Calculated properties

CaMnRhAsP in Imm2 was studied in PET-OMat-S (machine-learned potential), where its volume equals 16.7 Å³ per atom. In3Al2P3N2 in R3m was studied in PET-OMat-S+D3(BJ) (machine-learned potential), where its volume equals 19.1 Å³ per atom.